Formula & Space group & Theory & Calculated band gap E$_{g}$ [eV] \\
\hline
K$_{2}$Te$_{2}$ & No. 194 & HSE & 1.50 \\